Simulation summary

AgBa$_2$F$_8$ [Immm, #71]; HSE; calculated minimum direct energy gap 3.14 eV
InGeAsS [P3m1, #156]; HSE; calculated minimum direct energy gap 1.20 eV; calculated energy gap including spin-orbit interaction 1.12 eV